Calculated properties

- LaBi2O4Cl (P4/mmm): r²SCAN shifted to the HSE06 gap calculated onset above band gap 0.68 eV, onset of direct absorption at 10 per μm 4.22 eV, direct absorption at 589 nm 0.00 per μm, efficiency of an ideal solar cell 0.5 μm thick by direct absorption 4.4 %
- Na2MgTeS4 (Imma): r²SCAN shifted to the HSE06 gap calculated onset above band gap 0.65 eV, onset of direct absorption at 10 per μm 2.31 eV, direct absorption at 589 nm 5.2 per μm, efficiency of an ideal solar cell 0.5 μm thick by direct absorption 15.2 %
- monoclinic PbS₃ (P2₁/m): r²SCAN shifted to the HSE06 gap+SOC calculated onset above band gap 0.11 eV, onset of direct absorption at 10 per μm 1.46 eV, direct absorption at 589 nm 29 per μm, efficiency of an ideal solar cell 0.5 μm thick by direct absorption 17.8 %
- monoclinic GeNb₂O₆ (Cc): r²SCAN shifted to the HSE06 gap calculated onset above band gap 0.06 eV, onset of direct absorption at 10 per μm 3.03 eV, direct absorption at 589 nm 0.00 per μm, efficiency of an ideal solar cell 0.5 μm thick by direct absorption 7.6 %
- monoclinic RbRuS₂ (C2/c): r²SCAN+rVV10 shifted to the HSE06 gap calculated onset above band gap 0.17 eV, onset of direct absorption at 10 per μm 1.19 eV, efficiency of an ideal solar cell 0.5 μm thick by direct absorption 26.8 %
- monoclinic Ag₂HfS₃ (C2/m): r²SCAN shifted to the HSE06 gap calculated onset above band gap 0.21 eV, onset of direct absorption at 10 per μm 2.66 eV, direct absorption at 589 nm 0.041 per μm, efficiency of an ideal solar cell 0.5 μm thick by direct absorption 15.9 %
- tetragonal In₂GaAlS₄ (I4̄): r²SCAN+rVV10 shifted to the HSE06 gap calculated onset above band gap 0.40 eV, onset of direct absorption at 10 per μm 2.62 eV, direct absorption at 589 nm 0.00 per μm, efficiency of an ideal solar cell 0.5 μm thick by direct absorption 11.6 %
- orthorhombic LuCmSe₃ (Cmcm): r²SCAN+rVV10 shifted to the HSE06 gap calculated onset above band gap 0.93 eV, onset of direct absorption at 10 per μm 2.76 eV, direct absorption at 589 nm 1.3 per μm, efficiency of an ideal solar cell 0.5 μm thick by direct absorption 11.7 %
- rhombohedral K₃Y₃PuS₈ (R3̄m): r²SCAN+rVV10 shifted to the HSE06 gap calculated onset above band gap 0.20 eV, onset of direct absorption at 10 per μm 4.10 eV, direct absorption at 589 nm 0.00 per μm, efficiency of an ideal solar cell 0.5 μm thick by direct absorption 15.6 %
- orthorhombic Bi₂MoSbO₈ (Cmmm): r²SCAN+U shifted to the HSE06 gap calculated onset above band gap 0.61 eV, onset of direct absorption at 10 per μm 2.68 eV, direct absorption at 589 nm 0.00 per μm, efficiency of an ideal solar cell 0.5 μm thick by direct absorption 11.7 %
- tetragonal Ba₃BN₃ (P4/mmm): r²SCAN shifted to the HSE06 gap calculated onset above band gap 0.06 eV, onset of direct absorption at 10 per μm 3.06 eV, direct absorption at 589 nm 3.4 per μm, efficiency of an ideal solar cell 0.5 μm thick by direct absorption 30.1 %
- CaCuAs (P63/mmc): r²SCAN shifted to the HSE06 gap calculated onset above band gap 0.82 eV, onset of direct absorption at 10 per μm 2.20 eV, direct absorption at 589 nm 7.2 per μm, efficiency of an ideal solar cell 0.5 μm thick by direct absorption 7.9 %
- orthorhombic Sr₂SnS₄ (Cmmm): r²SCAN+rVV10 shifted to the HSE06 gap calculated onset above band gap 0.31 eV, onset of direct absorption at 10 per μm 3.31 eV, direct absorption at 589 nm 0.71 per μm, efficiency of an ideal solar cell 0.5 μm thick by direct absorption 18.1 %
- rhombohedral LiScS₂ (R3̄m): r²SCAN shifted to the HSE06 gap calculated onset above band gap 1.13 eV, onset of direct absorption at 10 per μm 3.74 eV, direct absorption at 589 nm 0.00 per μm, efficiency of an ideal solar cell 0.5 μm thick by direct absorption 0.5 %
- VMoSe4 (P-6m2): r²SCAN+rVV10 shifted to the HSE06 gap calculated onset above band gap 0.49 eV, onset of direct absorption at 10 per μm 1.46 eV, direct absorption at 589 nm 26 per μm, efficiency of an ideal solar cell 0.5 μm thick by direct absorption 3.9 %
- orthorhombic CsPrCdTe₃ (Cmcm): r²SCAN+rVV10 shifted to the HSE06 gap (remark: 4f levels left out) calculated onset above band gap 0.16 eV, onset of direct absorption at 10 per μm 2.75 eV, direct absorption at 589 nm 0.00 per μm, efficiency of an ideal solar cell 0.5 μm thick by direct absorption 15.1 %